amorphous In-Ga mixed oxide with a molar In-to-Ga ratio of 1:5, Ga atom (bonded to 4 O at 1.82 to 1.93 Å), no defects, quench #7; r2SCAN meta-GGA (remark: such values missed their lab check; a learned potential made the glass; the sign means little, as η is near 1); nuclear quadrupole coupling constant C_Q of ⁷¹Ga: 21.9 MHz; electric field gradient asymmetry parameter: 0.90
a single Zr adatom on Cu(110); GGA-PBEsol (remark: the same calculation in r2SCAN+rVV10 missed its lab check on metal adatoms; the adatom is metastable, as it's lower once it enters or rearranges the surface); adsorption energy relative to the free atom (negative = bound): -5.718 eV
(Mg, Ta)-codoped t-ZrO$_2$ (P42/nmc) with dopants on 6.25% and 12.5% of cation sites, respectively, fully relaxed, single Zr$_{26}$Ta$_4$Mg$_2$O$_{64}$ SQS; r²SCAN+rVV10; mass per unit volume: 6.496 g/cm3; effective phonon frequency of the polar modes: 214 cm-1
α-cristobalite SiO2(101) with 4.9 single silanols per nm², band of the Si-O stretch of OH bonded to Al and Si (one mode per cell) at the reacting site after the step Al-O-H* + HfCl4 → Al-O-HfCl3* + HCl (earlier: AlMe3 monomer binds at O-H and loses Me as CH4, then H2O replaces the grafted group's Me with OH, releasing CH4 (twice)), 1.6 nm² cell; GGA-PBEsol (remark: the product may have lower forms); mean internuclear distance r of the bonds taking part in the stretch: 1.683 angstrom
bare (110)-oriented tantalum surface, surface Ta atom (bonded to 10 Ta, and to 2 Cl and Ta of the adsorbate; level with the adsorbate-free surface's top heavy atom) beside reacted TaCl5 (split into Cl3Ta (on Ta) and 2 × Cl (on Ta)), θ = 0.81 nm⁻²; r²SCAN ΔSCF on r²SCAN+rVV10 geometries (remark: its lab check passed, but had no case like this; other products may be lower); binding energy of the Ta 4f7/2 photoemission line (zero at the Fermi level, calibrated using one measured line): 21.94 eV; Ta 4f7/2 core-level shift with respect to the substrate line: 0.38 eV; initial-state Ta 4f7/2 chemical shift referenced to the substrate signal: 0.41 eV; final-state contribution to the Ta 4f7/2 core-level shift relative to the substrate peak: -0.03 eV
Ge-site vacancy close to the SiO$_2$/Si$_{0.25}$Ge$_{0.75}$(001) interface with relaxed Si$_{0.25}$Ge$_{0.75}$, d$_{int}$ = 3.3 Å in Si$_{0.25}$Ge$_{0.75}$ (interface #2), 1NN shell: 3 Ge, 1 Si; HSE06 hybrid DFT (remark: one site in one model); total spin magnetization in charge state -2: 0.00 μ_B; smallest Ge-Ge interatomic distance across the vacant site (charge state -2): 2.74 angstrom
wurtzite AlN in P63mc, Ti on Al's site next to Zr on Al's site, charge +1, spin 1/2, about Cs symmetry, nucleus: N with 3 Al at 1.88 to 1.93 Å, 1 Ti at 2.05 Å and 1 Zr at 2.87 Å, 2.05 Å from the atom with the most spin; r²SCAN on HSE06 geometries (remark: in a test radical the isotropic part was over 25% off the all-electron value); isotropic ¹⁴N hfcc: -0.34 MHz; axial part b of the ¹⁴N hyperfine interaction (A∥ = a$_{iso}$ + 2b): 1.83 MHz
amorphous Ga-Zn oxide (Ga:Zn = 2:1), O atom (bonded to 2 Ga and 1 Zn; 2.93 Å from the defect) at an O vacancy (charge 0; the missing O was bonded to 3 Ga; nearest metals Ga at 1.4 Å, Ga at 1.9 Å, Ga at 2.7 Å, Zn at 3.2 Å and Ga at 3.5 Å); r2SCAN meta-GGA (remark: such values missed their lab check; a learned potential made the glass); nuclear quadrupole coupling constant C_Q of ¹⁷O: 4.73 MHz; electric field gradient asymmetry parameter: 0.16
glassy GeSe$_2$, reaction Se-Se + HBr → Se-Br + H-Se of one molecule with one Se-Se bond, lowest-lying among such bonds considered; r²SCAN on r²SCAN+rVV10 geometries (remark: barely checked against measurements; a learned potential made the glass; probably about 0.2 eV too low, to judge by coupled cluster on molecules); E$_{TS}$ (vs. free gas + empty glass): 0.97 eV
polar orthorhombic HfO$_2$ in #29, Y$_\text{Hf}$-La$_\text{Hf}$ associate, charge -1, spin 1/2, about C1 symmetry, nucleus: Hf with 7 O at 2.04 to 2.25 Å, 4.07 Å from the atom with the most spin; HSE06 hybrid DFT (remark: this charge is never the stable one; the electron may be partly the host's own; the isotropic part lacks core polarization); ¹⁷⁷Hf Fermi contact hyperfine interaction: 15.5 MHz; axial part (A∥ − A$_{iso}$)/2 of the ¹⁷⁷Hf hyperfine tensor: 4.69 MHz
gaseous Rh(NMe2)2, name: bis(dimethylamido)rhodium; binary-encounter-Bethe (BEB) theory on G0W0 levels//ωB97X-D3(BJ) (remark: not checked against measurements); electron-impact TICS at 50 eV: 24.7 Å²; electron-impact TICS at 70 eV: 25.8 Å²; electron-impact TICS at 100 eV: 25.0 Å²; electron-impact TICS at 200 eV: 19.9 Å²; electron-impact TICS at 500 eV: 11.7 Å²; electron-impact TICS at 1000 eV: 7.12 Å²
clean W(110) surface after uptake of 7.1 N atoms/nm², reaction N(g) → N(surface), surface area of 0.85 nm² per cell; RPBE//r²SCAN+rVV10 (remark: r2SCAN+rVV10 missed its lab check); coverage-averaged reaction energy, 0 → this coverage: -6.45 eV
initially clean Si(100)-p(2×2) (asymmetric dimers) with 5.1 H/nm² added, recoil ejection of H from the surface, momentum imparted along the outward normal to the topmost atom, H, held to the surface by 1 H-Si bond, 1.18 nm² surface cell at 0 K; r2SCAN meta-GGA (remark: this method missed its lab check on differences between elements' cohesive energies); energy to remove a neutral H atom to infinity without relaxation: 3.51 eV
bare (111)-oriented platinum surface, surface Pt atom (bonded to 9 Pt, and to B of the adsorbate; 0.1 Å above the adsorbate-free surface's top heavy atom; one of 2 alike) beside the adsorbed product of the step BCl3 → BCl2* + Cl*, θ = 0.94 nm⁻²; RPBE ΔSCF on r²SCAN+rVV10 geometries (remark: its lab check passed, but had no case like this; the program warned about the relaxation's electronic state; the product may have lower forms); binding energy of the Pt 4f7/2 photoemission line (zero at the Fermi level, calibrated using one measured line): 71.21 eV; Pt 4f7/2 core-level shift with respect to the substrate line: 0.15 eV
splitting of the silicon model compound Si(SiH$_3$)$_2$(OH)-SiH$_3$ at the Si-Si bond by the OH⁻ anion in water, etchant at 1 mol/L, no additional explicit waters, associative path; PBE0-D3(BJ)/SMD//B3LYP-D4 (remark: this method missed its lab check; with so few waters the barrier may be far off); overall free-energy barrier ΔG‡ (25 °C, largest climb from the reactants or any earlier minimum): 66.7 kJ/mol; log10 k (Eyring, per bond, k in s⁻¹, 25 °C, 1 M etchant): 1.1
reaction NiCp(NO)* → Ni(NO)* + (Cp)* on Ni/Si-terminated NiSi(111) precovered with 2.6 N(CH3)2 per nm², in-plane cell area 1.16 nm²; RPBE//rev-vdW-DF2 (remark: the layer rearranges into a higher form than its reference, and a lower one may exist; an adsorbed state may be short-lived; the path may rise further; only an estimate, as no saddle converged; the reactant is unbound in this method, so this means little); energy barrier for the surface reaction from the adsorbed initial state: 1.62 eV
amorphous phase of In-Ga-Zn-O with 3:2:1 cation stoichiometry, O atom (bonded to 2 In and 1 Ga; 2.48 Å from the defect) at an O vacancy holding two H (charge 0; as two H on metals; the missing O was bonded to 3 In and 1 Ga; nearest metals In at 2.1 Å, Ga at 2.2 Å, In at 2.4 Å, In at 2.4 Å and Ga at 3.7 Å); r2SCAN meta-GGA (remark: such values missed their lab check; a learned potential made the glass); nuclear quadrupole coupling constant C_Q of ¹⁷O: 4.99 MHz; electric field gradient asymmetry parameter: 0.48
Ge(111) with a single hydrogen atom chemisorbed on each first-layer germanium atom, etch step (*Ge)SiH(OH)2 + HF(g) → *GeH + SiHF(OH)2(g) (HF breaking the last Si-Ge back bond), simulation cell of 1.25 nm²; rev-vdW-DF2//r²SCAN+rVV10 (remark: not checked against measurements); reactant adsorption energy (negative if bound): -0.45 eV; energy of reaction for infinitely separated reactants and products: -1.08 eV; reaction energy ΔE$_r$ (free reactants to adsorbed products, desorption excluded): -1.25 eV; E$_{des}$ of the gaseous product: 0.17 eV
transition state of the gas-phase protolysis Co(EtCp)2 + HCOOH → Co(EtCp)(HCOO) + EtCpH, quartet path; EtCpH: 1-ethylcyclopentadiene; ωB97X-D3(BJ); length of the forming H–C bond: 1.36 angstrom; Mayer bond order (MBO) of the H–C bond being formed: 0.47
SiHF$_2$ on Ir(100); r²SCAN+rVV10//rev-vdW-DF2 (remark: the same calculation in rev-vdW-DF2 missed its lab check); formation energy (gas-phase references: HF, SiH$_4$, H$_2$): -4.21 eV
amorphous In-Zn mixed oxide with a molar In-to-Zn ratio of 5:1, In atom (bonded to 5 O; 3.83 Å from the defect) at an O vacancy holding one H (charge +1; as H on metal; the missing O was bonded to 4 In; nearest metals In at 2.0 Å, In at 2.3 Å, In at 2.5 Å, In at 2.9 Å and Zn at 3.4 Å); LAK on r²SCAN geometries (remark: such values missed their lab check, which had only other elements; a learned potential made the glass); ¹¹⁵In nuclear quadrupole coupling constant (C_Q): -277 MHz
amorphous Ga-Zn mixed oxide with a molar Ga-to-Zn ratio of 1:2, Zn atom (bonded to 4 O; 3.98 Å from the defect) at an O vacancy holding two H (charge 0; as two H on metals; the missing O was bonded to 1 Ga and 3 Zn; nearest metals Ga at 1.7 Å, Zn at 2.2 Å, Zn at 2.4 Å, Zn at 2.5 Å and Zn at 3.3 Å); HSE06 on r²SCAN geometries (remark: such values missed their lab check; a learned potential made the glass; includes a lasting rearrangement of the glass; the sign means little, as η is near 1); ⁶⁷Zn NQCC (C_Q): 12.3 MHz
amorphous phase of In-Ga-Zn-O with 1:3:6 cation stoichiometry, O atom (bonded to 2 Ga and 1 Zn; 3.70 Å from the defect) at interstitial H (charge +1; as a hydroxyl; nearest metals Ga at 2.4 Å, Ga at 2.5 Å, Zn at 2.6 Å, Zn at 2.7 Å and Ga at 2.9 Å); LAK on r²SCAN geometries (remark: such values missed their lab check; a learned potential made the glass); nuclear quadrupole coupling constant C_Q of ¹⁷O: 4.81 MHz
Si$_2$N$_2$O, nitrogen recoil atom, sinoite lattice with c < b < a, 3-fold Si-coordinated site, cell size 200 atoms, temperature 0 K, [0.71 -0.33 1] knock-on, 32° off the vector to a bonded neighbour, Si atom 1.4 Å ahead with a lateral offset of 0.9 Å, one simulation with 29.7 eV transferred to the struck atom; HSE06 on r²SCAN geometries (remark: not checked against measurements); highest potential energy of any trajectory frame, referenced to the ideal crystal: 22.17 eV
(100) LiF surface, ligand transfer F* + B(NMe2)3 → NMe2* + BF(NMe2)2, which hands NMe2 to a top Li atom (originally bonded to 5 F), surface area of 1.18 nm² per cell; r²SCAN+rVV10 (remark: not checked against measurements); adsorption energy before reaction (negative if bound): -0.55 eV; ΔE$_r$ between separated reactants and separated products, surface in its lowest-lying structure found: 2.28 eV
Si diffusion along the coincidence interface of Cu(111) with bcc Ta(110), heterointerface cell of 14:10 surface cells at 10.2°, Ta lattice strained to fit by 3.1% and -2.7%; RPBE (remark: the same calculation in r2SCAN missed its lab check; an idealized interface); E(substitutional Si) − E(most stable Si state there): 0.00 eV; relative stability of the Si_Cu–V_Cu pair (energy above the most stable Si state there): 0.43 eV; relative energy of the Si interstitial or interstitialcy, referenced to the most stable Si state there: 0.76 eV
h-BN, O$_\text{N}$-Mg$_\text{B}$ associate, at the measured lattice, charge -1, spin 1/2, about Cs symmetry, nucleus: Mg with 3 N at 1.92 to 2.29 Å and 1 O at 2.01 Å, part of the defect, 2.39 Å from the atom with the most spin; PBEsol on HSE06 geometries (remark: the isotropic part lacks core polarization); ²⁵Mg Fermi contact term a$_{iso}$: -47.4 MHz; ²⁵Mg axial hyperfine parameter b (A∥ = a + 2b): -3.57 MHz
amorphous In-Ga oxide (In:Ga = 1:2), Ga atom (bonded to 4 O; 2.44 Å from the defect) at interstitial H (charge -1; as a hydroxyl; nearest metals Ga at 2.4 Å, In at 2.7 Å, Ga at 2.8 Å, Ga at 3.1 Å and Ga at 3.2 Å); LAK on r²SCAN geometries (remark: such values missed their lab check; a learned potential made the glass; metals trap two of the electrons, and in HSE06 such forms are almost never as stable as charge +1; includes a lasting rearrangement of the glass); nuclear quadrupole coupling constant C_Q of ⁷¹Ga: 11.8 MHz
Ti-O bond cleavage of the Ti silicate cluster model TiF$_3$-OSi(OH)$_3$ by acid hydrolysis with H$_3$O⁺ in water, hydrolytic pathway, 1 M etchant, 3 added explicit waters; r²SCAN-D4/SMD//B3LYP-D4 (remark: this method missed its lab check; includes the metal's uptake of water; the metal may hold too few waters; forms with a further bridge, which can be much lower, were left out); relative Gibbs energy of the pre-reactive complex (25 °C, separated reactants as zero): -14.7 kJ/mol; relative Gibbs free energy of the Ti–O cleavage TS at 25 °C (separated reactants = 0): 35.2 kJ/mol; Gibbs free energy of the product complex relative to the separated reactants at 25 °C: -9.9 kJ/mol
the intermediate in the aqueous oxidation of the Si-Si bond of Si(OH)-Si at a corner of a ten-atom cage cut from silicon and capped with H, as on a (111) face (a cluster model of silicon) by peracetic acid with HF, 3 further explicit waters, etchant at 1 mol/L, its parts already together, multistep oxidation; at this point: adduct; ωB97M-V/SMD//B3LYP-D4; Si-Si WBO (bond to leaving group): 0.80; central Si atomic charge (IAO): 0.69 e; partial charge on the leaving silicon from intrinsic atomic orbital analysis: 0.05 e
anatase TiO$_2$ supercell of 16 formula units with 1 La and 1 Sb substituting for Ti, lowest-energy configuration found, zero stress, space group P1; r²SCAN+rVV10 (remark: not checked against measurements); shortest crystallographic axis length: 3.785 angstrom; middle lattice parameter: 3.810 angstrom; longest lattice parameter: 9.966 angstrom; volume per f.u.: 35.92 Å^3; maximum atomic displacement from ideal positions: 0.80 angstrom
amorphous phase of In-Ga-Zn-O with 3:1:1 cation stoichiometry, O atom (neighbours Zn at 1.91 Å (which has 4 O), In at 2.08 Å (5 O), In at 2.15 Å (5 O); 2.53 Å from the defect) at interstitial H (charge -1; as H on metal; nearest metals In at 1.9 Å, In at 2.2 Å, Ga at 2.8 Å, Zn at 2.9 Å and In at 2.9 Å); LAK ΔSCF on r²SCAN geometries (remark: not checked against measurements; a learned potential made the glass; usually not the lowest form at this charge; without the cell's charged background, about 0.2 eV higher per unit of positive charge); XPS chemical shift ΔE$_b$ of the O 1s level relative to its mean in the defect-free film: -0.65 eV